Calculated properties

| crystal | system | theory | remark | result |
|---|---|---|---|---|
| TS geometry for migration of atomic oxygen into the TiSi(210) surface terminated by both Si and Ti | axes b < c < a, 1.0 O atoms/nm², between its most stable site up to 2.15 Å deep and that 2.15 to 4.3 Å deep | rev-vdW-DF2 | - | ν<sub>⊥</sub>(O) (lower of two modes perpendicular to the path, fixed host) 509 1/cm; O local vibrational mode (LVM) frequency, higher of two normal to the migration path, host frozen 627 1/cm |
| O_ad on the (111) face of Pt | 5 O adatoms per cell (10.6 nm⁻²), the most weakly bound one in its preferred site while the rest remain adsorbed | rev-vdW-DF2 | the layer reconstructs the surface, and other reconstructions may be lower | lowest of three vibrational eigenfrequencies with only the O atom free to move 349 1/cm; frequency ν of the second stiffest of the three localized O modes with the host held fixed 411 1/cm; highest of three vibrational eigenfrequencies with only the O atom free to move 619 1/cm |
| interstitial O beneath the Ni-terminated (100) surface of δ-Ni<sub>2</sub>Si | axis convention b < a < c, θ(O) = 1.9 nm⁻², preferred site 0–2.15 Å deep | rev-vdW-DF2 | a whole plane shifted sideways, so it may depend on the slab's size | lowest of three vibrational eigenfrequencies with only the O atom free to move 340 1/cm; frequency ν of the second stiffest of the three localized O modes with the host held fixed 386 1/cm; highest of three vibrational eigenfrequencies with only the O atom free to move 485 1/cm |
| subsurface O_i in Mo<sub>3</sub>Si(110) (Si termination) | oxygen overlayer of 10.3 atoms/nm² (7 per cell), most loosely bound atom at its most stable interstitial site within a depth of 2.15 Å, others left adsorbed | rev-vdW-DF2 | metastable, as a structure with another adatom moved lies over 1 eV lower | lowest of three vibrational eigenfrequencies with only the O atom free to move 291 1/cm; frequency ν of the second stiffest of the three localized O modes with the host held fixed 473 1/cm; highest of three vibrational eigenfrequencies with only the O atom free to move 693 1/cm |
| transition state for O penetration into the W(100) surface | θ_O = 1.2 atoms/nm², between the lowest surface minimum and the lowest subsurface minimum at depth ≤ 2.15 Å | rev-vdW-DF2 | - | ν<sub>⊥</sub>(O) (lower of two modes perpendicular to the path, fixed host) 569 1/cm; O local vibrational mode (LVM) frequency, higher of two normal to the migration path, host frozen 744 1/cm |
| O* on Si-terminated TaSi<sub>2</sub>(10-12) | 10 O adatoms per cell (9.8 nm⁻²), the most weakly bound one in its preferred site while the rest remain adsorbed | rev-vdW-DF2 | metastable, as a structure with one of the layer's atoms under the surface lies lower | lowest of three vibrational eigenfrequencies with only the O atom free to move 302 1/cm; frequency ν of the second stiffest of the three localized O modes with the host held fixed 401 1/cm; highest of three vibrational eigenfrequencies with only the O atom free to move 832 1/cm |
| the transition state for diffusion of O into the Al/Ir-terminated IrAl(110) surface | the most weakly bound atom of an adsorbed layer of 5.9 O atoms/nm² (3 per cell), with the others left on the surface, between its most stable site up to 2.15 Å deep and that 2.15 to 4.3 Å deep | rev-vdW-DF2 | the saddle leads to a state with another adatom moved | ν<sub>⊥</sub>(O) (lower of two modes perpendicular to the path, fixed host) 590 1/cm; O local vibrational mode (LVM) frequency, higher of two normal to the migration path, host frozen 684 1/cm |
| subsurface interstitial O under the Si-terminated hexagonal MoSi2(10-11) surface | 1.4 O atoms/nm², most stable site 2.15 to 4.3 Å deep | rev-vdW-DF2 | - | lowest of three vibrational eigenfrequencies with only the O atom free to move 309 1/cm; frequency ν of the second stiffest of the three localized O modes with the host held fixed 606 1/cm; highest of three vibrational eigenfrequencies with only the O atom free to move 712 1/cm |